Simulation summary

We ran GW (G0W0 from r²SCAN) on orthorhombic Sb3AsS6 in #26 (start: r²SCAN) and found that its theoretical band gap is 1.49 eV.